formula & method & remark & distance to the closest Ru atom at the energetically most favorable site [angstrom] & adatom height at the lowest-energy site, relative to the outermost atom of the clean surface [angstrom] & Bader partial charge at the energetically preferred site [e] & unsigned Hirshfeld spin moment of the adatom in its ground-state adsorption site [μB] \\
\hline
a single Mo adatom on Ru(0001) with Pb in a quarter of its top layer & GGA-PBEsol & the adatom is metastable, as it's lower once it enters or rearranges the surface; the added element's arrangement is assumed & 2.33 & 0.73 & 0.37 & 0.00 \\